First-principles data

With r2SCAN, we obtain for the neutral O vacancy (site 4 of 6) in Zn3InFeO6 (space group #160) (33-atom simulation cell, with respect to the elemental phases) (remark: not the ground state; doubtful: it includes the strain energy of another functional's geometry) a defect formation enthalpy ΔH_f of 4.16 eV.

Calculations on the neutral Nb vacancy in KBa3Nb4O12 (space group #123) (40-atom simulation cell, with respect to the elemental phases) with HSE06 (remark: doubtful: it includes the strain energy of another functional's geometry) yield a defect formation enthalpy ΔH_f of 2.34 eV.

With r2SCAN, we obtain for the neutral Zr vacancy in ZrRuAu2 (space group #123) (32-atom simulation cell, with respect to the elemental phases) a defect formation enthalpy ΔH_f of 4.02 eV.

With r2SCAN, we obtain for neutral C in an interstitial position in Ti3MoSi4 (space group #47) (32-atom simulation cell, with respect to the elemental phases) a defect formation enthalpy ΔH_f of 0.39 eV.

With MACE-MPA-0 (machine-learned potential), we obtain for the neutral Ca vacancy in CaLaCo4P4 (space group #123) (40-atom simulation cell, with respect to the elemental phases) a defect formation enthalpy ΔH_f of 2.96 eV.

Calculations on the neutral Ga vacancy (site 2 of 3) in Y2MnNi3Ga4 (space group #115) (30-atom simulation cell, with respect to the elemental phases) with r2SCAN+rVV10 (remark: doubtful: it includes the strain energy of another functional's geometry) yield a defect formation enthalpy ΔH_f of 2.03 eV.

Calculations on a neutral Fe-on-Co antisite (next to 4 B, 3 Co, 5 Fe and 3 Ni) in Fe3Co4NiB4 (space group #35) (36-atom simulation cell, with respect to the elemental phases) with PET-OMat-S (machine-learned potential) yield a defect formation enthalpy ΔH_f of -0.09 eV.

Calculations on a neutral Sr-on-Pt antisite (4-fold site) in Sr2Pt3AuAs4 (space group #115) (40-atom simulation cell, with respect to the elemental phases) with r2SCAN yield a defect formation enthalpy ΔH_f of -0.48 eV.

Calculations on a neutral Al vacancy (next to 4 Al, 4 Pt and 4 W) in WPtAl (space group I-4m2) (24-atom cell, from the pure elements) with MACE-MPA-0 (machine-learned potential) yield a defect formation enthalpy ΔH_f of 2.38 eV.

Calculations on a neutral Y-on-Al antisite in Y3Zn9Al2 (space group #12) (28-atom simulation cell, with respect to the elemental phases) with PBEsol yield a defect formation enthalpy ΔH_f of 1.18 eV.

With MACE-MPA-0 (machine-learned potential), we obtain for the neutral Nb vacancy (16-fold site) in Ta2Nb4Si5 (space group #15) (44-atom simulation cell, with respect to the elemental phases) a defect formation enthalpy ΔH_f of 2.89 eV.

With SCAN+rVV10, we obtain for the neutral Se vacancy in MnNiSe2O8 (space group #164) (36-atom simulation cell, with respect to the elemental phases) (remark: not the ground state; doubtful: it includes the strain energy of another functional's geometry) a defect formation enthalpy ΔH_f of 7.57 eV.

With PBEsol, we obtain for a neutral Al-on-Ru antisite in RuNi2Al3 (space group P-3m1) (36-atom cell, from the pure elements) (remark: doubtful) a defect formation enthalpy ΔH_f of 1.28 eV.

Calculations on the neutral Ta vacancy in TiTa2VSi8 (space group #5) (36-atom simulation cell, with respect to the elemental phases) with r2SCAN yield a defect formation enthalpy ΔH_f of 1.15 eV.

With AM05, we obtain for the neutral Co vacancy in CoAl3 (space group #194) (aluminum-rich, 32 atoms/cell) (remark: doubtful: it includes the strain energy of another functional's geometry) a defect formation enthalpy ΔH_f of 1.43 eV.

With r2SCAN, we obtain for the neutral Zr vacancy in ZrPd2Si2 (space group #36) (30-atom simulation cell, with respect to the elemental phases) a defect formation enthalpy ΔH_f of 3.34 eV.